{"formula": "LiOPTi", "sg": "Pmma, orthorhombic", "xc": "PET-OMat-S (machine-learned potential)", "shear modulus (VRH average) [GPa]": 28.10, "polycrystalline Young's modulus (Hill) [GPa]": 73.86, "maximum phonon frequency at Γ (simulation cell) [cm-1]": 584.3, "ν_H": 0.314, "isotropic aggregate V_P [km/s]": 6.005, "polycrystalline shear wave velocity [km/s]": 3.127}
{"formula": "HgS2TeZn2", "sg": "I-4m2, tetragonal", "case": "at 6 GPa", "xc": "AM05", "orientationally averaged effective hole mass (harmonic average) [mₑ]": 0.200}